Compound  Case  Theory  Remark  Bond dissociation energy at 0 K [eV]
gas-phase dissociation TiCpMe2 → TiCpMe + CH3  -  r²SCAN-D4//ωB97X-D3(BJ)  not checked against measurements  2.43
gas-phase dissociation AsH2(SMe) → AsH(SMe) + H  -  CCSD(T)//ωB97X-D3(BJ)  not checked against measurements  2.85
gas-phase dissociation ZnCl(NEtMe) → Zn(NEtMe) + Cl  -  r²SCAN-D4//ωB97X-D3(BJ)  not checked against measurements  4.59
dissociation of gaseous CF₃CH₂OH into CF₃CH₂ and OH  parent molecule: 2,2,2-trifluoroethanol  r²SCAN-D4//ωB97X-D3(BJ)  not checked against measurements  3.74
Br atom loss from gaseous FeOBr₂ to form FeOBr  -  CCSD(T)//ωB97X-D3(BJ)  not checked against measurements; some of this molecule's thresholds have a large triples correction  1.73
F atom loss from gaseous RuF₃(NH₂) to form RuF₂(NH₂)  -  PBE0-D3(BJ)//ωB97X-D3(BJ)  not checked against measurements; a ground state's spin is unsure  3.58
gas-phase dissociation 1-C4H8 → CH2CHCH2CH2 + H  parent molecule: 1-butene  PBE0-D3(BJ)//ωB97X-D3(BJ)  not checked against measurements  4.15
Cl atom loss from gaseous NbF₂Cl₂ to form NbF₂Cl  -  CCSD(T)//ωB97X-D3(BJ)  not checked against measurements  4.05
gas-phase dissociation SiH2(OSiMe3) → SiH(OSiMe3) + H  -  B2GP-PLYP-D3(BJ)//ωB97X-D3(BJ)  not checked against measurements  2.43
gas-phase dissociation tBuNHNH2 → (CH3)2CNHNH2 + CH3  parent molecule: tert-butylhydrazine  r²SCAN-D4//ωB97X-D3(BJ)  not checked against measurements  3.01
dissociation of gaseous YCl₃(NH₃) into YCl₃ and NH₃  -  CCSD(T)//ωB97X-D3(BJ)  not checked against measurements  1.50
dissociation of gaseous Co(CO)(NO)(OH₂) into Co(CO)(OH₂) and NO  -  r²SCAN-D4//ωB97X-D3(BJ)  not checked against measurements  2.27
gas-phase dissociation Si(NMe2)2(OMe) → Si(NMe2)2 + OCH3  -  B2GP-PLYP-D3(BJ)//ωB97X-D3(BJ)  not checked against measurements  2.94
dissociation of gaseous Sn(OH)₃ into Sn(OH)₂ and OH  -  r²SCAN-D4//ωB97X-D3(BJ)  not checked against measurements  1.88
H atom loss from gaseous Si₂H₅Cl to form SiH₂ClSiH₂  parent molecule: chlorodisilane  ωB97M-V//ωB97X-D3(BJ)  not checked against measurements  3.78
gas-phase dissociation IrCp(OH2) → IrCp + H2O  -  PBE0-D3(BJ)//ωB97X-D3(BJ)  not checked against measurements; a ground state's spin is unsure  0.88
the gas-phase dissociation WO2Et2 → W(O)Et2 + O  -  B2GP-PLYP-D3(BJ)//ωB97X-D3(BJ)  not checked against measurements; a ground state's spin is unsure  7.82
gas-phase dissociation AlF3(py) → AlF2(py) + F  py: pyridine  ωB97M-V//ωB97X-D3(BJ)  not checked against measurements  7.22
Sr(OH) → Sr + OH (gas phase)  -  B2GP-PLYP-D3(BJ)//ωB97X-D3(BJ)  not checked against measurements  4.05
Br atom loss from gaseous CHFClBr to form CHFCl  -  ωB97M-V//ωB97X-D3(BJ)  not checked against measurements  2.70
the gas-phase dissociation Ru(PF3)2 → Ru(PF3) + PF3  -  B2GP-PLYP-D3(BJ)//ωB97X-D3(BJ)  not checked against measurements; a ground state's spin is unsure  1.75
I atom loss from gaseous MoCl₃I to form MoCl₃  -  CCSD(T)//ωB97X-D3(BJ)  not checked against measurements; some of this molecule's thresholds have a large triples correction  2.08
gas-phase dissociation HfCp2F → HfCp2 + F  -  r²SCAN-D4//ωB97X-D3(BJ)  not checked against measurements; a ground state's spin is unsure  6.83
H atom loss from gaseous InH₂(NiPr₂) to form InH(NiPr₂)  -  r²SCAN-D4//ωB97X-D3(BJ)  not checked against measurements  2.89
gas-phase dissociation toluene → Ph + CH3  -  B2GP-PLYP-D3(BJ)//ωB97X-D3(BJ)  not checked against measurements  4.35
the gas-phase dissociation AlMe3(py) → AlMe3 + pyridine  py: pyridine  ωB97M-V//ωB97X-D3(BJ)  not checked against measurements  1.08
gas-phase dissociation BuPO3H2 → nBu + PO(OH)2  parent molecule: butylphosphonic acid  PBE0-D3(BJ)//ωB97X-D3(BJ)  not checked against measurements  3.77
the gas-phase dissociation Si(O)MeCl → SiOCl + CH3  -  B2GP-PLYP-D3(BJ)//ωB97X-D3(BJ)  not checked against measurements  3.59
the gas-phase dissociation WH2F → WHF + H  -  ωB97M-V//ωB97X-D3(BJ)  not checked against measurements  3.07
H atom loss from gaseous MoH₂F₄ to form MoHF₄  -  CCSD(T)//ωB97X-D3(BJ)  not checked against measurements  1.59
dissociation of gaseous CHF₂CHF₂ into two CHF₂ fragments  parent molecule: 1,1,2,2-tetrafluoroethane  r²SCAN-D4//ωB97X-D3(BJ)  not checked against measurements  3.64
gas-phase dissociation As(OMe) → As + OCH3  -  PBE0-D3(BJ)//ωB97X-D3(BJ)  not checked against measurements  2.63